At the DFT (r2SCAN) level, Fe3CoB3 [Pnma] (remark: the magnetic order is undecided) shows a largest local moment of 2.41 μB, a saturation magnetic polarisation Js of 1.38 T, a magnitude of the spin polarisation of the Fermi-level density of states of 32 % and an energy change from FM to the most stable non-FM ordering of 1 meV per magnetic atom. At the r2SCAN+U level, MnFeIn2O6 [P31m] (remark: the magnetic order is undecided) shows a largest local moment of 3.91 μB, a saturation magnetic polarisation Js of 0.03 T and an energy change from FM to the most stable non-FM ordering of -92.6 meV per magnetic atom. According to r2SCAN+rVV10, MoMnSb2 [P3m1] (remark: the magnetic order is undecided) has a largest local moment of 4.02 μB, a saturation magnetic polarisation Js of 0.48 T, a magnitude of the spin polarisation of the Fermi-level density of states of 3 % and an energy change from FM to the most stable non-FM ordering of 4 meV per magnetic atom. At the DFT (r2SCAN) level, NaSrTiRuO6 [I-4] shows a largest local moment of 1.42 μB, a saturation magnetic polarisation Js of 0.00 T and an energy change from FM to the most stable non-FM ordering of -132.4 meV per magnetic atom. At the r2SCAN+U level, Nd2CoMnO6 [C2/c] (remark: 4f moments left out) shows a largest local moment of 2.75 μB and a saturation magnetic polarisation Js of 0.61 T. According to r2SCAN+rVV10, ZrMnP2S [C2/m] has a largest local moment of 2.53 μB, a saturation magnetic polarisation Js of 0.00 T, a magnitude of the spin polarisation of the Fermi-level density of states of 0.00 % and an energy change from FM to the most stable non-FM ordering of -22 meV per magnetic atom. According to r2SCAN+U, Cu2BeO3 [P-4m2] has a largest local moment of 0.65 μB, a saturation magnetic polarisation Js of 0.00 T and an energy change from FM to the most stable non-FM ordering of -20 meV per magnetic atom. According to r2SCAN+rVV10, Nb3Rh2As2 [P-3] (remark: the magnetic order is undecided) has a largest local moment of 0.12 μB, a saturation magnetic polarisation Js of 0.01 T, a magnitude of the spin polarisation of the Fermi-level density of states of 2 % and an energy change from FM to the most stable non-FM ordering of 1 meV per magnetic atom. According to DFT (r2SCAN), Gd2IrO5 [P2_1/c] (remark: the magnetic order is undecided) has a largest local moment of 6.84 μB, a saturation magnetic polarisation Js of 0.12 T, a magnitude of the spin polarisation of the Fermi-level density of states of 100 % and an energy change from FM to the most stable non-FM ordering of -3 meV per magnetic atom. According to r2SCAN+U, Co2Au2O5 [C2/m] has a largest local moment of 0.13 μB, a saturation magnetic polarisation Js of 0.02 T, a magnitude of the spin polarisation of the Fermi-level density of states of 30 % and an energy change from FM to the most stable non-FM ordering of 5 meV per magnetic atom. At the r2SCAN+U+rVV10 level, CuSiO3 [Pmma] shows a largest local moment of 0.74 μB, a saturation magnetic polarisation Js of 0.00 T and an energy change from FM to the most stable non-FM ordering of -2 meV per magnetic atom. At the DFT-PBEsol level, NdNiO2 [P4/mmm] (remark: 4f moments left out) shows a largest local moment of 0.53 μB, a saturation magnetic polarisation Js of 0.00 T, a magnitude of the spin polarisation of the Fermi-level density of states of 0.00 % and an energy change from FM to the most stable non-FM ordering of -28 meV per magnetic atom. At the DFT (r2SCAN) level, NiPd3Cu2 [P4/mmm] (remark: the magnetic order is undecided) shows a largest local moment of 1.11 μB, a saturation magnetic polarisation Js of 0.22 T, a magnitude of the spin polarisation of the Fermi-level density of states of 64 % and an energy change from FM to the most stable non-FM ordering of 3 meV per magnetic atom. According to DFT (r2SCAN), Sc2FeRh4AlB2 [Pmc21] has a largest local moment of 1.70 μB, a saturation magnetic polarisation Js of 0.00 T, a magnitude of the spin polarisation of the Fermi-level density of states of 0.00 % and an energy change from FM to the most stable non-FM ordering of -17 meV per magnetic atom. According to DFT (r2SCAN), Ga2V3S6 [P-3m1] has a largest local moment of 2.43 μB, a saturation magnetic polarisation Js of 0.00 T and an energy change from FM to the most stable non-FM ordering of -140 meV per magnetic atom. At the DFT (r2SCAN) level, Li11CoGa4 [P-43m] (remark: the magnetic order is undecided) shows a largest local moment of 1.68 μB, a saturation magnetic polarisation Js of 0.09 T and a magnitude of the spin polarisation of the Fermi-level density of states of 13 %.